Within B2GP-PLYP-D3(BJ)//ωB97X-D3(BJ), the gas-phase dissociative ionization e⁻ + IrCp(CO)(NCMe) → IrCp(NCMe) + CO⁺ + 2 e⁻ (NCMe: acetonitrile) (remark: not checked against measurements) is found to have a 0 K thermochemical threshold energy of 15.88 eV.
the gas-phase dissociative ionization e⁻ + YH(tBu)2 → Y(tBu)2 + H⁺ + 2 e⁻ was studied in ωB97M-V//ωB97X-D3(BJ) (remark: not checked against measurements), where its 0 K thermochemical threshold energy equals 16.63 eV.
Within B2GP-PLYP-D3(BJ)//ωB97X-D3(BJ), the gas-phase dissociative electron attachment e⁻ + MgCl(NEtMe) → MgCl + NEtMe⁻ (remark: not checked against measurements) is found to have a 0 K thermochemical threshold energy of 2.33 eV.
the reaction Cr(C2H4)(CO)4(g) + e⁻ → Cr(C2H4)(CO)3⁺(g) + CO(g) + 2e⁻ was studied in ωB97M-V//ωB97X-D3(BJ) (remark: not checked against measurements; far from the other functionals; a ground state's spin is unsure), where its 0 K thermochemical threshold energy equals 7.39 eV.
Within B2GP-PLYP-D3(BJ)//ωB97X-D3(BJ), the gas-phase ion-pair formation e⁻ + NbPhF4 → NbF4⁻ + Ph⁺ + e⁻ (remark: not checked against measurements) is found to have a 0 K thermochemical threshold energy of 9.55 eV.
the gas-phase dissociative ionization e⁻ + ScCl2(NMe2) → ScCl(NMe2) + Cl⁺ + 2 e⁻ was studied in ωB97M-V//ωB97X-D3(BJ) (remark: not checked against measurements), where its 0 K thermochemical threshold energy equals 18.37 eV.
the gas-phase dissociative ionization e⁻ + AsH(NEt2)2 → AsH(NEt2) + NEt2⁺ (rearranged) + 2 e⁻ was studied in ωB97M-V//ωB97X-D3(BJ) (remark: not checked against measurements), where its 0 K thermochemical threshold energy equals 7.31 eV.
Within CCSD(T)//ωB97X-D3(BJ), the gas-phase dissociative electron attachment e⁻ + AcOtBu → (CH3)3COCO + CH3⁻ (parent molecule: tert-butyl acetate) (remark: not checked against measurements) is found to have a 0 K thermochemical threshold energy of 3.87 eV.
the gas-phase dissociative ionization e⁻ + Hnacnac → CH3NHC(CH2)CHC(CH3)NCH3⁺ (rearranged) + H + 2 e⁻ (parent molecule: N,N'-dimethyl-2,4-pentanediimine (enamine)) was studied in CCSD(T)//ωB97X-D3(BJ), where its 0 K thermochemical threshold energy equals 10.40 eV.
the gas-phase dissociative ionization e⁻ + HfF(NMe2)2 → HfF(NMe2) + NMe2⁺ (rearranged) + 2 e⁻ was studied in PBE0-D3(BJ)//ωB97X-D3(BJ) (remark: not checked against measurements), where its 0 K thermochemical threshold energy equals 9.76 eV.
Within CCSD(T)//ωB97X-D3(BJ), the gas-phase ion-pair formation e⁻ + GeCl2(NEtMe) → GeCl2⁻ + NEtMe⁺ (rearranged) + e⁻ (remark: not checked against measurements) is found to have a 0 K thermochemical threshold energy of 5.07 eV.
the gas-phase dissociative electron attachment e⁻ + Mg(NHMe)(NEtMe) → Mg(NEtMe)⁻ + NHMe was studied in r²SCAN-D4//ωB97X-D3(BJ) (remark: not checked against measurements), where its 0 K thermochemical threshold energy equals 1.90 eV.
Within B2GP-PLYP-D3(BJ)//ωB97X-D3(BJ), the gas-phase dissociative ionization e⁻ + PMe2(OiPr) → PMe(OiPr)⁺ + CH3 + 2 e⁻ (remark: not checked against measurements) is found to have a 0 K thermochemical threshold energy of 9.79 eV.
Within r²SCAN-D4//ωB97X-D3(BJ), electron-impact ion-pair formation ScCl3(THF) → ScCl2(THF)⁺ + Cl⁻ in the gas phase (thf: tetrahydrofuran) (remark: not checked against measurements) is found to have a 0 K thermochemical threshold energy of 7.49 eV.
the gas-phase dissociative ionization e⁻ + AsH2(SMe) → AsH2 + SMe⁺ (rearranged) + 2 e⁻ was studied in B2GP-PLYP-D3(BJ)//ωB97X-D3(BJ) (remark: not checked against measurements), where its 0 K thermochemical threshold energy equals 10.32 eV.
Within CCSD(T)//ωB97X-D3(BJ), the gas-phase dissociative ionization e⁻ + MoCpCl2 → MoCl2⁺ + Cp + 2 e⁻ (remark: not checked against measurements) is found to have a 0 K thermochemical threshold energy of 12.57 eV.
Within B2GP-PLYP-D3(BJ)//ωB97X-D3(BJ), the gas-phase dissociative electron attachment e⁻ + CoCp(CO)(NCMe) → CoCp(CO)⁻ + MeCN (NCMe: acetonitrile) (remark: not checked against measurements; the double hybrid and the other functionals disagree; a ground state's spin is unsure) is found to have a 0 K thermochemical threshold energy of 0.91 eV.
Within PBE0-D3(BJ)//ωB97X-D3(BJ), gas-phase DEA to TeH(hmds) forming TeH⁻ + hmds (hmds: bis(trimethylsilyl)amido) (remark: not checked against measurements) is found to have a 0 K thermochemical threshold energy of 0.27 eV.
the gas-phase dissociative ionization e⁻ + InMe3(SMe2) → InMe3 + Me2S⁺ + 2 e⁻ was studied in CCSD(T)//ωB97X-D3(BJ) (remark: not checked against measurements), where its 0 K thermochemical threshold energy equals 9.22 eV.
the gas-phase dissociative electron attachment e⁻ + Ir(acac) → Ir + acac⁻ (acac: acetylacetonato) was studied in CCSD(T)//ωB97X-D3(BJ) (remark: not checked against measurements; some of this molecule's thresholds have a large triples correction; includes a large, rough spin-orbit shift), where its 0 K thermochemical threshold energy equals 0.55 eV.
Within ωB97M-V//ωB97X-D3(BJ), the gas-phase dissociative electron attachment e⁻ + NbPhF4 → NbPhF3 + F⁻ (remark: not checked against measurements) is found to have a 0 K thermochemical threshold energy of 1.99 eV.
Within B2GP-PLYP-D3(BJ)//ωB97X-D3(BJ), the gas-phase dissociative electron attachment e⁻ + RuH(iPr-amd)(CO)2 → RuH(CO)2 + iPr-amd⁻ (iPr-amd: N,N'-diisopropylacetamidinato) (remark: not checked against measurements) is found to have a 0 K thermochemical threshold energy of 2.71 eV.
Within r²SCAN-D4//ωB97X-D3(BJ), the reaction Fe(OAc)3(g) + e⁻ → Fe(OAc)2⁺(g) + OAc(g) + 2e⁻ (remark: not checked against measurements) is found to have a 0 K thermochemical threshold energy of 10.65 eV.
Within CCSD(T)//ωB97X-D3(BJ), the ionizing collision of an electron with a free ZrF4(C2H4) molecule producing ZrF3(C2H4) + F⁺ + 2e (remark: not checked against measurements) is found to have a 0 K thermochemical threshold energy of 23.46 eV.